Simulation summary

| crystal | system | method | remark | ¹⁷O quadrupolar coupling constant C_Q [MHz] |
|---|---|---|---|---|
| amorphous InGaZnO4 | O atom (bonded to 1 In, 1 Ga and 1 Zn; 3.86 Å from the defect) at interstitial H (charge -1; as H on metal; nearest metals In at 1.9 Å, In at 2.2 Å, Ga at 2.6 Å, Ga at 2.6 Å and Zn at 2.8 Å) | LAK on r2SCAN geometries | such values missed their lab check; a learned potential made the glass; usually not the lowest form at this charge | 4.01 |